Simulation summary

HLE17 predicts that TaMoReSe6 in Cm, monoclinic (strained +2.25% in shear between [001] and [010]) has a theoretical band gap Eg of 0.54 eV.
HSE06 gives Ca2ZnSn2 in C2/m, monoclinic a V/N of 26.8 Å³/atom.
rVV10 predicts that carbonyl sulfide in R3m, rhombohedral (P = 4.5 GPa) has a V/N of 15.9 Å³/atom.
HSE06 predicts that gadolinium orthogallate in Pm-3m, cubic has an absorption index k at 589 nm of 0.000.